Calculated properties

Crystal  Case  Functional  Remark  Result
aqueous-phase HCl attack cleaving the Zr–N linkage of the Zr(OH)₃-NH₂ cluster representing an oxidized zirconium nitride surface  with 3 extra waters treated explicitly, 1 mol L⁻¹ preassembled etchant, metal first coordinates the incoming group  r2SCAN-D4/SMD//B3LYP-D4  this method missed its lab check; includes the metal's uptake of water; the metal may hold too few waters  free energy of the pre-reaction complex with respect to the isolated reactants at 25 °C -131.4 kJ/mol; G_rel of the 1st TS (forming Zr–Cl bond, 25 °C, zero at separated reactants) -94.7 kJ/mol; relative Gibbs energy ΔG of the intermediate (bond uncleaved, incoming non-water group bound to the metal, 25 °C, separated reactants as zero) -128.9 kJ/mol; ΔG of TS2 vs. separated reactants (Zr–N cleavage, 25 °C) -77.7 kJ/mol; Gibbs energy ΔG of the post-reactive complex relative to the reactants at infinite separation (25 °C) -126.7 kJ/mol
InGaZnO₄ in the amorphous state  Zn atom (bonded to 4 O at 1.91 to 2.02 Å), defect-free, melt-quenched sample 2  r2SCAN with semicore states  such values missed their lab check; a learned potential made the glass  ⁶⁷Zn quadrupole coupling constant (C_Q) 22.3 MHz
TiN(100) (clean surface)  reaction GaCl3 → GaCl2* + Cl*, cell footprint 1.16 nm², gas pressure set to 10 Pa  transition-state theory on r2SCAN+rVV10  this method missed its lab check on sticking probabilities; a higher saddle may lie on the way; other bonds change too; the adsorbed molecule has a nearly broken bond; the saddle may be that of another motion  Arrhenius activation energy at 250 °C, relative to the adsorbed state 0.36 eV; log10 A (s⁻¹), reaction from the adsorbed state, 250 °C 11.8; log10[k(250 °C)/s⁻¹] for the adsorbed precursor state reacting 8.3; base-10 logarithm of the per-site forward rate in s⁻¹ at 250 °C, assuming no reverse reaction 4.2
(21-33) twin grain boundary in hcp hafnium  -  r2SCAN  this method missed its lab check  grain-boundary energy γ_GB 0.917 J/m2; ΔV/A 0.20 angstrom
gas-phase dissociative electron attachment e⁻ + InMe2Cl → InMeCl + CH3⁻  -  B2GP-PLYP-D3(BJ)//ωB97X-D3(BJ)  not checked against measurements  thermochemical threshold at 0 K 2.64 eV
clean (0001) facet of Ru  HfCl4 adsorbed on a full inhibitor layer of pentanenitrile (bound by BuCN → C5H8N* + ½ H2; 2.5 per nm²), less one molecule per cell,, slab cell with a surface area of 1.57 nm²  r2SCAN+rVV10  not checked against measurements  molecular E_ads, negative for exothermic adsorption -3.60 eV
SiH₃SiH₂ adsorbed on the CO-precovered Si-terminated CoSi₂(111) surface (3.6 CO/nm²)  lateral cell area: 1.12 nm²  r2SCAN+rVV10//rev-vdW-DF2  the same calculation in rev-vdW-DF2 missed its lab check on clean surfaces  ΔE_form (ref. SiH₄(g) and H₂(g)) -0.77 eV
gaseous SiHClBrI⁺  doublet, cation of: bromochloroiodosilane  ωB97X-D3(BJ)  -  Hirshfeld ρ_s(H) 0.00; Hirshfeld ρ_s(Cl) 0.00; Hirshfeld ρ_s(Br) 0.30; Hirshfeld ρ_s(I) 0.69
dissociation of an isolated PF₄ molecule into PF₃ and F⁻ upon capture of a free electron  -  CCSD(T)//ωB97X-D3(BJ)  not checked against measurements  thermochemical threshold at 0 K -1.02 eV
*CHCHC → *CCHC + *H on CN*-precovered Rh(111), 2.0 CN* nm⁻²  lateral cell area: 1.01 nm²  harmonic transition-state theory on RPBE//rev-vdW-DF2  -  log10 of the forward rate coefficient in s⁻¹ at 200 °C 5.1; log10 of the forward rate coefficient in s⁻¹ at 300 °C 6.5; log10 of the forward rate coefficient in s⁻¹ at 400 °C 7.5; log₁₀(k_−1/s⁻¹), reverse step, per site with θ = 1 for each reacting adsorbate, T = 300 °C 8.8
clean (110) facet of Mo  reaction C3H9Si* + H2 → C3H10Si + H* at a full inhibitor layer of chlorotrimethylsilane (bound by SiMe3Cl → SiC3H9* + Cl*; 2.0 per nm²), slab cell with a surface area of 1.54 nm²  r2SCAN+rVV10  the saddle covers only an earlier part of the step  transition-state Bader charge of the reacting Si atom 1.81 e
Co(0001) with 1 ML of H in fcc hollow sites  reaction BuSH → SBu* + H* (by S-H scission; BuSH = butanethiol), slab cell with a surface area of 0.84 nm²  RPBE//r2SCAN+rVV10  r2SCAN+rVV10 missed its lab check on barriers  ΔE‡ (from the adsorbed state) 1.34 eV; apparent barrier (transition state vs. separated reactants) 1.66 eV
Al(C₂H₅)I₂/Al₃Ta(110) (Al-terminated)  -  rev-vdW-DF2  -  closest Al(ads)–Ta(surf) contact 2.78 angstrom; shortest Al_ads–Al_surf distance 2.96 angstrom; closest I(ads)–Al(surf) contact 2.76 angstrom; Al-C bond length of the adsorbed species 2.00 angstrom; C–C bond distance in the adsorbate 1.53 angstrom; d_max(Al-I) within the adsorbate 2.86 angstrom
TaBr₄* → TaBr₃* + Br* on the N-terminated ε-TaN(10-11) surface  -  rev-vdW-DF2  -  Ta-Br separation at the saddle point for the dissociating bond 3.13 angstrom; absolute value of the transition-state imaginary frequency, frozen slab 40 cm⁻¹; net Bader charge of the adsorbate at the transition state -0.66 e; zero-point vibrational energy correction to the forward reaction barrier -0.01 eV
ion-pair production in the gas phase (e + Co(SiCl₃)(CO) → CO⁺ + Co(SiCl₃)⁻ + e)  -  B2GP-PLYP-D3(BJ)//ωB97X-D3(BJ)  not checked against measurements; a ground state's spin is unsure  thermochemical threshold at 0 K 14.00 eV
the aqueous equilibrium C2H4O2S ⇌ C2H3O2S⁻ + H⁺  ligand, in any protonation state: thioglycolate  ωB97M-V/SMD//B3LYP-D4 with no outer waters and a literature proton hydration energy  this method missed its lab check; the method's mean absolute error on like measurements is 3.0 log units  acid dissociation constant (pKa) at 25 °C 5.0; standard reaction Gibbs energy at 25 °C 28.7 kJ/mol